When Rh4CuAl5 in P4/mmm, #123 ((001) plane strained biaxially by +1.2%) is calculated with r²SCAN, the lattice constant a is 3.000 Å, the lattice constant c is 14.81 Å, the density is 7.598 g/cm³, the mean distance to the nearest neighbour is 2.585 Å, the shortest distance from Rh to its first shell of neighbours is 2.585 Å and the longest distance from Rh to its first shell of neighbours is 2.596 Å. When Mn5AlSi4 in P4/mmm, #123 is calculated with OFR2, the magnetic moment is 0.60 μB per atom. We ran SOGGA11 on Ba3Cu6SiGe2 in C2/m, #12 ((001) plane strained biaxially by +2.25%) and found that its density of states within about 0.4 eV of the Fermi level is 0.404 states/eV per atom. We ran WC on YPd2Al3 in P6/mmm, #191 (at the lattice parameters of UPd2Al3) and found that its theoretical band gap is 0.00 eV. When CoAl2Sn2 in C2/m, #12 is calculated with r²SCAN, the volume is 18.9 Å³ per atom. When La2Ni2SnSiC2 in P4mm, #99 is calculated with PET-OMat-S (machine-learned potential), the formation energy is -0.29 eV per atom. We ran PBEsol on CsBaTeF in P4/nmm, #129 and found that its theoretical band gap is 1.31 eV. When Cd3MgS2Se2 in Cmmm, #65 (+0.5% strain applied along the [010] axis) is calculated with r²SCAN, the lattice constant a is 7.837 Å, the lattice constant b is 11.08 Å, the lattice constant c is 3.906 Å, the density is 5.714 g/cm³, the mean distance to the nearest neighbour is 2.740 Å and the shortest distance from Mg to its first shell of neighbours is 2.697 Å.